At the r²SCAN level, Mg1 Ru2 Sc1 Zr2 (I4/mmm, #139) shows a density of 6.625 g/cm³, a mean distance to the nearest neighbour of 2.847 Å, a lattice constant a of 4.622 Å and a lattice constant c of 21.30 Å.

At the HSE level, Au1 Cd1 F5 (P-1, #2) shows a calculated smallest direct gap of 4.554 eV.

At the r²SCAN level, Au1 La1 S2 (Pnnm, #58) shows a mean electron mass of 0.39 m_e.

At the rev-vdW-DF2 level, Co1 Cu6 Ni1 (P-6m2, #187) shows a net moment of 0.20 μB/atom.